Computed values

compound	symmetry	case	method	remark	result
monoclinic Ag7Al3	Pm	Au_Ag (site 3 of 7), on 1 of 28 sublattice sites	mBEEF	doubtful	mean density of states in a window of roughly ±0.4 eV centred on E_F 0.241 states/eV per atom
hexagonal UFe3B2	P6/mmm	neutral V_B, 36 atoms/cell	LDA	-	mean density of states in a window of roughly ±0.4 eV centred on E_F 1.053 states/eV per atom
YMnPt6	P4/mmm	-	PBEsol	-	mean density of states in a window of roughly ±0.4 eV centred on E_F 0.749 states/eV per atom; spin polarisation in the vicinity of the Fermi level 17.58 %; maximum spin magnetic moment on a single atom 3.795 μB
tetragonal PtNi2Cu3Al6	P4mm	Pd_Ni (site 1 of 2), on 1 of 8 sublattice sites	HISS	-	mean density of states in a window of roughly ±0.4 eV centred on E_F 0.180 states/eV per atom
Ti6NbBi	Amm2	-	OFR2	-	mean density of states in a window of roughly ±0.4 eV centred on E_F 1.216 states/eV per atom
tetragonal ScPtAu	I4mm	neutral V_Au, 27 atoms/cell	LAK	-	mean density of states in a window of roughly ±0.4 eV centred on E_F 0.440 states/eV per atom
AlB2-type YB2	P6/mmm	-	WC	-	mean density of states in a window of roughly ±0.4 eV centred on E_F 0.343 states/eV per atom
beta-NiAl	-	Mn_Ni, on 1 of 16 sublattice sites	AM05	-	mean density of states in a window of roughly ±0.4 eV centred on E_F 0.496 states/eV per atom
trigonal Zr3CuAl3Si2	P31m	In_Al, on 1 of 9 sublattice sites	HSE06	-	mean density of states in a window of roughly ±0.4 eV centred on E_F 0.283 states/eV per atom
hexagonal YRh3B2	P6/mmm	Cl_B, on 1 of 12 sublattice sites	PBEsol	-	mean density of states in a window of roughly ±0.4 eV centred on E_F 0.378 states/eV per atom
trigonal Sr3TiAl2O9	P-3m1	neutral V_Sr (site 2 of 2), 45 atoms/cell	r2SCAN	-	mean density of states in a window of roughly ±0.4 eV centred on E_F 0.664 states/eV per atom
triclinic IrBiO4	P-1	-	HSE06	-	mean density of states in a window of roughly ±0.4 eV centred on E_F 0.298 states/eV per atom